Within r2SCAN, an O atom (bonded to 4 Zn; 3.80 Å from the defect) at interstitial H (charge -1; as a hydroxyl; nearest metals Zn at 2.4 Å, Zn at 2.5 Å, Zn at 2.6 Å, Zn at 2.6 Å and Ga at 3.2 Å) in amorphous ternary oxide containing gallium and zinc in a mole ratio of 1 to 2 (remark: such values missed their lab check; a learned potential made the glass; metals trap two of the electrons, and in HSE06 such forms are almost never as stable as charge +1; includes a lasting rearrangement of the glass) is found to have a quadrupole coupling C_Q of ¹⁷O of 4.17 MHz and a field-gradient asymmetry η of 0.25.

Within LAK on r²SCAN geometries, an O atom (of a hydroxyl; neighbours Zn at 1.94 Å (which has 4 O), Zn at 2.05 Å (6 O); H at 0.975 Å; 0.97 Å from the defect) at interstitial H (charge -1; as a hydroxyl; nearest metals Zn at 2.2 Å, Zn at 2.5 Å, Ga at 2.7 Å, Ga at 2.8 Å and Ga at 3.0 Å) in amorphous ternary oxide containing gallium and zinc in a mole ratio of 1 to 1 (remark: such values missed their lab check; a learned potential made the glass; metals trap two of the electrons) is found to have a quadrupole coupling C_Q of ¹⁷O of -5.14 MHz and a field-gradient asymmetry η of 0.58.

An O atom (bonded to 3 In at 2.06 to 2.13 Å) in amorphous ternary oxide containing indium and zinc in a mole ratio of 2 to 1 (defect-free, quenched sample 8) was studied in HSE06 on r²SCAN geometries (remark: such values missed their lab check; a learned potential made the glass), where its quadrupole coupling C_Q of ¹⁷O equals 4.10 MHz.

An O atom (bonded to 1 In, 2 Ga and 1 Zn at 1.88 to 2.40 Å) in amorphous In-Ga-Zn oxide (In:Ga:Zn = 1:4:1) (defect-free, quenched sample 5) was studied in HSE06 on r²SCAN geometries (remark: such values missed their lab check; a learned potential made the glass), where its quadrupole coupling C_Q of ¹⁷O equals -4.27 MHz.

Within r2SCAN, an O atom (bonded to 2 Ga and 1 Zn at 1.84 to 1.96 Å) (the lower in coupling of 2 such) in amorphous ternary oxide containing gallium and zinc in a mole ratio of 2 to 1 (defect-free, quenched sample 8) (remark: such values missed their lab check; a learned potential made the glass) is found to have a quadrupole coupling C_Q of ¹⁷O of 2.57 MHz and a field-gradient asymmetry η of 0.54.

Within r2SCAN, an O atom (bonded to 2 In and 1 Ga; 2.45 Å from the defect) at an O vacancy holding two H (charge 0; as two H on metals; the missing O was bonded to 2 In, 1 Ga and 1 Zn; nearest metals Zn at 2.1 Å, Ga at 2.1 Å, In at 2.2 Å, In at 2.3 Å and In at 3.4 Å) in amorphous multicomponent oxide with In, Ga and Zn cations in a mole ratio of 5:1:3 (remark: such values missed their lab check; a learned potential made the glass) is found to have a quadrupole coupling C_Q of ¹⁷O of 4.54 MHz and a field-gradient asymmetry η of 0.15.

An O atom (bonded to 1 In, 1 Ga and 1 Zn; 3.40 Å from the defect) at an O vacancy with one H 3.5 Å away (charge -1; as H on metal; the missing O was bonded to 3 In and 1 Zn; the metals nearest to the vacant site are Zn at 1.5 Å, Zn at 1.7 Å, Zn at 1.8 Å, Zn at 2.4 Å and Zn at 3.2 Å) in amorphous-phase InGaZnO₄ was studied in r2SCAN (remark: such values missed their lab check; a learned potential made the glass; metals trap two of the electrons, and in HSE06 such forms are almost never as stable as charge +1; includes a lasting rearrangement of the glass), where its quadrupole coupling C_Q of ¹⁷O equals 4.58 MHz and its field-gradient asymmetry η equals 0.30.

An O atom (bonded to 3 Ga at 1.84 to 1.97 Å) in amorphous ternary oxide containing gallium and zinc in a mole ratio of 5 to 1 (defect-free, quenched sample 6) was studied in HSE06 on r²SCAN geometries (remark: such values missed their lab check; a learned potential made the glass), where its quadrupole coupling C_Q of ¹⁷O equals 6.49 MHz.

An O atom (bonded to 2 In, 1 Ga and 1 Zn; 2.38 Å from the defect) at an O vacancy with one H 2.8 Å away (charge -1; as H on metal; the missing O was bonded to 3 In; the metals nearest to the vacant site are In at 1.6 Å, In at 1.8 Å, In at 2.3 Å, In at 3.2 Å and Ga at 3.6 Å) in amorphous multicomponent oxide with In, Ga and Zn cations in a mole ratio of 3:1:1 was studied in r2SCAN (remark: such values missed their lab check; a learned potential made the glass; it may ionize in a larger cell; metals trap two of the electrons, and in HSE06 such forms are almost never as stable as charge +1), where its quadrupole coupling C_Q of ¹⁷O equals -2.54 MHz and its field-gradient asymmetry η equals 0.54.

An O atom (bonded to 4 Zn; 2.94 Å from the defect) at interstitial H (charge -1; as H on metal; nearest metals Zn at 1.6 Å, Zn at 1.7 Å, Zn at 2.4 Å, Zn at 2.4 Å and Zn at 3.0 Å) in amorphous Ga-Zn oxide (Ga:Zn = 1:5) was studied in HSE06 on r²SCAN geometries (remark: such values missed their lab check; a learned potential made the glass; usually not the lowest form at this charge), where its quadrupole coupling C_Q of ¹⁷O equals -3.37 MHz.

An O atom (bonded to 4 Zn; 3.63 Å from the defect) at interstitial H (charge +1; as a hydroxyl; nearest metals Zn at 2.3 Å, Zn at 2.4 Å, Zn at 2.5 Å, Zn at 2.6 Å and Zn at 3.1 Å) in amorphous ternary oxide containing indium and zinc in a mole ratio of 1 to 5 was studied in HSE06 on r²SCAN geometries (remark: such values missed their lab check; a learned potential made the glass), where its quadrupole coupling C_Q of ¹⁷O equals -2.14 MHz.

Within LAK on r²SCAN geometries, an O atom (bonded to 2 Ga and 1 Zn; 2.96 Å from the defect) at interstitial H (charge -1; as H on metal; nearest metals Zn at 1.8 Å, In at 2.0 Å, Zn at 2.0 Å, Ga at 3.1 Å and Zn at 3.6 Å) in amorphous multicomponent oxide with In, Ga and Zn cations in a mole ratio of 1:3:2 (remark: such values missed their lab check; a learned potential made the glass; usually not the lowest form at this charge; includes a lasting rearrangement of the glass) is found to have a quadrupole coupling C_Q of ¹⁷O of 4.47 MHz.

Within r2SCAN, an O atom (bonded to 3 Ga; 2.58 Å from the defect) at an O vacancy (charge +2; the missing O was bonded to 1 In and 2 Ga; nearest metals In at 2.1 Å, Ga at 2.2 Å, Ga at 2.4 Å, Ga at 3.0 Å and Ga at 3.7 Å) in amorphous In-Ga oxide (In:Ga = 1:2) (remark: such values missed their lab check; a learned potential made the glass; includes a lasting rearrangement of the glass) is found to have a quadrupole coupling C_Q of ¹⁷O of 5.94 MHz and a field-gradient asymmetry η of 0.29.

Within HSE06 on r²SCAN geometries, an O atom (bonded to 3 In and 1 Ga; 3.53 Å from the defect) at interstitial H (charge +1; as a hydroxyl; nearest metals In at 2.4 Å, Ga at 2.4 Å, Ga at 2.5 Å, In at 2.6 Å and In at 3.8 Å) in amorphous ternary oxide containing indium and gallium in a mole ratio of 1 to 1 (remark: such values missed their lab check; a learned potential made the glass) is found to have a quadrupole coupling C_Q of ¹⁷O of 2.91 MHz.

An O atom (bonded to 1 In and 3 Zn; 3.33 Å from the defect) at an O vacancy (charge 0; the missing O was bonded to 1 In, 1 Ga and 2 Zn; nearest metals Zn at 1.6 Å, Zn at 1.6 Å, In at 2.0 Å, Ga at 2.3 Å and Zn at 3.3 Å) in amorphous multicomponent oxide with In, Ga and Zn cations in a mole ratio of 2:1:3 was studied in LAK on r²SCAN geometries (remark: such values missed their lab check; a learned potential made the glass), where its quadrupole coupling C_Q of ¹⁷O equals 2.81 MHz.

Within HSE06 on r²SCAN geometries, an O atom (bonded to 1 In and 2 Ga at 1.80 to 2.35 Å) in amorphous multicomponent oxide with In, Ga and Zn cations in a mole ratio of 1:2:1 (defect-free, quenched sample 5) (remark: such values missed their lab check; a learned potential made the glass) is found to have a quadrupole coupling C_Q of ¹⁷O of 5.99 MHz.